{"formula": "SiGe", "sg": "P-6m2", "xc": "DFT (PBE)", "volume per atom [Å³/atom]": 21.9}
{"formula": "WMo3N4", "sg": "P3m1", "case": "(0001) biaxial strain, ε = -1.6%", "xc": "DFT-LDA", "mean density of states in a window of roughly ±0.4 eV centred on EF [states/eV per atom]": 0.377, "total energy per atom referenced to zero strain [meV atom⁻¹]": 12.68, "mean in-plane stress (negative in compression) [GPa]": -13.42}